Simulation summary

When Ca substituting for Sr in SrH2O2 [Pnma] (1 in 8) is calculated with HISS, the calculated widest gap in the density of states around EF is 6.733 eV and the calculated energy separation between the highest filled and lowest empty states is 6.733 eV. We ran HSE06 on the (001) La2Sb surface [Pnma] (5.2 Å thick) and found that its density of states within about 0.2 eV of the Fermi energy is 1.420 states/eV per atom. We ran PBEsol on a silver-for-magnesium substitution (AgMg) in MgYCu [C2/m] (sublattice concentration 1/12) and found that its energy of substitution is -0.26 eV. When the (11-20) ordered Mg0.5Cd0.5S0.75Te0.25 surface [R3m] (6.3 Å thick) is calculated with PBEsol, the calculated smallest valence-to-conduction band gap at the same k-point is 1.948 eV. We ran r²SCAN on ZrTiAg8 [C2/m] and found that its density of states within about 0.4 eV of the Fermi energy is 0.478 states/eV per atom, its shear modulus (VRH average) is 33.86 GPa, its Young's modulus (Voigt–Reuss–Hill average) is 92.17 GPa, its excess enthalpy over a mechanical mixture of Immm ZrAg4 and Immm TiAg4 is 1.472 meV per atom, its ν_VRH is 0.361 and its polycrystalline P-wave velocity is 4.052 km s⁻¹. We ran vdW-DF3-opt1 on the (010) HfZr2Rh2NiAl3 surface [Amm2] (12.1 Å thick) and found that its density of states within about 0.2 eV of the Fermi energy is 0.770 states/eV per atom. We ran EAM (force field) on PtAg5 [P-62m] and found that its bulk modulus is 121 GPa. We ran rev-vdW-DF2 on neutral antisite selenium on the tellurium sublattice (SeTe) in Hf3S2SeTe3 [P31m] (27-atom host supercell, chemical potentials taken from the elemental phases) (remark: doubtful: it includes the strain energy of another functional's geometry) and found that its formation enthalpy is -0.80 eV. We ran EV93 on the (110) Hf2MnRh surface [Fm-3m] (4.5 Å thick) and found that its work function is 3.54 eV. We ran r²SCAN on the (100) surface of Ti2MoGe2 [P4/mbm] (13.2 Å film) and found that its avg. NN distance rNN is 2.560 angstrom, its slab thickness d between the centres of the outermost atoms is 12.23 angstrom and its minimum interatomic distance is 2.493 angstrom. When the (100) surface of LaAg2Sn2 [I4/mmm] (6.8 Å film) is calculated with r²SCAN, the surface energy σ is 1.05 J/m². We ran HISS on the (10-10) surface of Mg3Y3CuZn2 [P-62m] (19.2 Å film) and found that its calculated energy band gap is 0.00 eV. When CaMo2Ge2C [P4/mmm] is calculated with N12, the density of states within about 0.4 eV of the Fermi energy is 0.504 states/eV per atom. When the (110) ScHfCu surface [I4mm] (11.1 Å thick) is calculated with MS-B86bl, the work function is 3.25 eV. When a zinc-for-palladium substitution (ZnPd) in PtPdCu6 [P4/mmm] (sublattice concentration 1/4) is calculated with r²SCAN, the density of states within about 0.4 eV of the Fermi energy is 0.322 states/eV per atom. When a neutral P vacancy (site 3 of 3) in Ga7P3As3Sb [Cm] (42-atom cell) is calculated with r²SCAN, the mean outward relaxation of the nearest neighbours around the defect is -0.142 angstrom and the displacement d_max of the most displaced host atom is 0.533 angstrom.